DFT results

A neutral K vacancy in K2TaSnO6 [Fm-3m] (30-atom cell) was studied in hybrid DFT (HSE06), where its average DOS within approximately ±0.4 eV of the Fermi level equals 0.462 states/eV per atom.

Within DFT (r2SCAN), Al_Pt in LaPdPt₂Si₂ [C2/m, monoclinic] (site fraction 1/8) is found to have an average DOS within approximately ±0.4 eV of the Fermi level of 0.444 states/eV per atom.

Within vdW-DF2, the (110) surface of MgW4Ir5 [P4/mmm] (5.9 Å film) (remark: doubtful: it includes the strain energy of another functional's geometry) is found to have a surface formation energy of 2.6 J/m².

Neutral Hᵢ in CuGa₄Rh₃Sr₂ [P4̄m2, tetragonal] (30-atom cell, chemical potentials of the pure elements) was studied in DFT (r2SCAN), where its defect formation enthalpy ΔHf equals 0.1 eV.

Within hybrid DFT (HSE06), a (001)-oriented surface of GeIn₄S₃ [Pmmn, orthorhombic] (8.5 Å thick) is found to have an average DOS within approximately ±0.2 eV of the Fermi level of 0.141 states/eV per atom.

Neutral Alᵢ in AlAs₄Ga₆Sb₃ [P1, triclinic] (28-atom supercell) was studied in hybrid DFT (HSE06), where its theoretical energy of the lowest unoccupied state relative to the highest occupied state equals 0.000 eV.

Within hybrid DFT (HSE06), a (112̄0)-oriented surface of AuRbTe [P6₃/mmc, hexagonal] (4.7 Å thick) is found to have a theoretical lowest direct band-gap energy E_dir of 2.114 eV.

Within DFT (PBEsol), a (101)-oriented surface of ordered NbW₀.₈Mo₀.₂ [P4/mmm, tetragonal] (12.6 Å thick) is found to have a surface formation energy of 3.5 J/m².

Within DFT (PBEsol), Pb substituting for Ta in Ta2Sn [I4/mmm] (1 in 18) is found to have an average DOS within approximately ±0.4 eV of the Fermi level of 0.538 states/eV per atom.

Within DFT (r2SCAN), AgF₆TlV [F4̄3m, cubic] is found to have an average DOS within approximately ±0.4 eV of the Fermi level of 0.467 states/eV per atom, a spin polarization ratio near the Fermi energy of 100 % and a maximum local spin moment of 1.021 μ_B.

Within DD-r2SCANH, HgMgP₄Si₂ [I4̄, tetragonal] is found to have a theoretical widest band gap in the vicinity of the Fermi level of 2.284 eV and a theoretical energy of the lowest unoccupied state relative to the highest occupied state of 2.284 eV.

MgIn3Ga2O8 [Imm2] was studied in DFT (LDA), where its average DOS within approximately ±0.4 eV of the Fermi level equals 0.094 states/eV per atom.

Within hybrid DFT (HSE06), Sb_C in C₃Sc₄ [I4̄3d, cubic] (site fraction 1/12) (remark: doubtful: it includes the strain energy of another functional's geometry) is found to have an energy of substitution of 2.7 eV.

Within HSEsol, a (010)-oriented surface of Sc₂Te₃ [C2/m, monoclinic] (6.1 Å thick) (remark: doubtful: it includes the strain energy of another functional's geometry) is found to have a surface formation energy of 0.5 J/m².

Within r2SCAN+D3(BJ), Cd_Li (site 2 of 2) in Br₆CsLi₂Y [P1, triclinic] (site fraction 1/6) (remark: doubtful: it includes the strain energy of another functional's geometry) is found to have an energy of substitution of 3.2 eV.

The (100) surface of Ti4Fe [I4/m] (14.1 Å film) was studied in DFT (r2SCAN), where its average DOS within approximately ±0.2 eV of the Fermi level equals 1.081 states/eV per atom.

A sheet of Ga4TeS3 [Cm] (2 layers) was studied in SCAN (remark: doubtful), where its VBM depth below vacuum equals 4.9 eV.

Au substituting for Pt (site 2 of 2) in V5Pt4Pd [P4/mmm] (25% Au) was studied in TPSS, where its average DOS within approximately ±0.4 eV of the Fermi level equals 0.937 states/eV per atom.

NbNiO₄ [I4₁md, tetragonal] was studied in PBEsol+DMFT, where its theoretical energy gap equals 0.0 eV.

A (101̄0)-oriented surface of Ga₂InNi₂ [P3̄m1, trigonal] (11.0 Å thick) was studied in DFT (PBEsol), where its surface formation energy equals 1.6 J/m².

A neutral Fe vacancy in BaFeNiP2 [C2] (30-atom cell, from the pure elements) was studied in PET-OMat-S (machine-learned potential), where its defect formation enthalpy ΔHf equals 1.5 eV.

Within DFT (PBEsol), a (111) film of Rb2ZrBr6 (about 12 Å thick (on the ordered crystal's own axes), with Tl for the outermost Rb) is found to have a theoretical energy gap of 2.7 eV.

Co₂N [Pnnm, orthorhombic] was studied in DFT (PBEsol) (remark: doubtful: the average over energy may be far from the value at the Fermi level itself, and can even change the other way), where its average DOS within approximately ±0.2 eV of the Fermi level equals 0.876 states/eV per atom.

A (101)-oriented surface of Ag₂Ca₃ [P4/mbm, tetragonal] (11.4 Å thick) was studied in MS0, where its electron work function equals 2.9 eV.